DFT results

1. NbTe₂ in Pa3̄: OFR2 (remark: doubtful: it includes the strain energy of another functional's geometry) E_form -0.12 eV atom⁻¹
2. O₆Pb₂ScTa in Pmm2: PBEsol E_form -2.43 eV atom⁻¹
3. Y2Pt2In in Immm: PBEsol E_form -1.03 eV atom⁻¹
4. Ga₂HfRu in Cmcm: HSE06 E_form -0.54 eV atom⁻¹
5. AgAu₂In₂Pd₃ in R3m: HSE06 E_form -0.44 eV atom⁻¹
6. HfPtSe₂Te₂ in P3̄m1: r2SCAN+rVV10 E_form -0.69 eV atom⁻¹
7. C₇Ge₄Sn in P3m1: r²SCAN E_form 0.80 eV atom⁻¹
8. AlAuHf₂ in I4/mmm: PBEsol E_form -0.45 eV atom⁻¹
9. Al₅As₂GaPSb₃ in Cm: r²SCAN E_form -0.40 eV atom⁻¹
10. W2Ta3Ni in Cm: r2SCAN+rVV10 E_form 0.21 eV atom⁻¹
11. CuLi₂PS₄ in Pc: r²SCAN E_form -0.87 eV atom⁻¹
12. AgCr₆Se₈ in R3̄: rMS-RPBEl E_form -0.24 eV atom⁻¹